Calculated properties

zinc aluminate spinel, Zn_i defect
functional: hybrid DFT (HSE06)
remark: further charges may be stable
photoluminescence linewidth at 300 K for recombination of a valence-band hole with the defect in charge state +1: 0.78 eV